Calculations on BaBi2Ta2O9 in I4/mmm with r2SCAN meta-GGA yield a heat of formation of -2.56 eV atom⁻¹.
With r2SCAN+rVV10, we obtain for LiCd2SbI2 in I-4m2, No. 119 a heat of formation of -0.63 eV atom⁻¹.
With r2SCAN meta-GGA, we obtain for SrMgPF in P4/nmm, No. 129 a heat of formation of -2.29 eV atom⁻¹.
Calculations on zirconium monophosphide in P6_3/mmc, No. 194 with r2SCAN meta-GGA yield a heat of formation of -1.45 eV atom⁻¹.
With HSE06+D3, we obtain for rubidium sodium telluride (RbNaTe) in Pnma, No. 62 a heat of formation of -1.18 eV atom⁻¹.
With vdW-DF3-opt2, we obtain for mercury gold niobium fluoride (Hg2AuNbF6) in Cm, No. 8 (spin-paired calculation) a heat of formation of -2.14 eV atom⁻¹.
Calculations on dititanium monoxide in Pnnm, No. 58 with r2SCAN meta-GGA yield a heat of formation of -1.97 eV atom⁻¹.
Calculations on NaBBr4 in Cmcm, No. 63 with r2SCAN+rVV10 yield a heat of formation of -0.93 eV atom⁻¹.
With r2SCAN+rVV10, we obtain for Cs6CdPb8 in R-3 a heat of formation of -0.33 eV atom⁻¹.
With r2SCAN meta-GGA, we obtain for BeP2 in I41/amd a heat of formation of -0.34 eV atom⁻¹.
With r2SCAN meta-GGA, we obtain for sodium copper zirconium selenide (NaCuZrSe3) in Pnma, No. 62 a heat of formation of -1.25 eV atom⁻¹.
Calculations on potassium iron selenide (KFeSe2) in I-4m2, No. 119 with r2SCAN meta-GGA yield a heat of formation of -0.85 eV atom⁻¹.
Calculations on silver gold oxide (AgAuO2) in P2_1/c, No. 14 with HSE06 hybrid DFT yield a heat of formation of -0.05 eV atom⁻¹.
Calculations on Cu3In3Se4Br4 in P-4, No. 81 with r2SCAN meta-GGA yield a heat of formation of -0.65 eV atom⁻¹.
With DFT (PBEsol), we obtain for lanthanum gallium nitride (La3GaN) in R-3c, No. 167 a heat of formation of -0.86 eV atom⁻¹.
With r2SCAN meta-GGA, we obtain for cobalt phosphosulphide in Pca2_1, No. 29 a heat of formation of -0.61 eV atom⁻¹.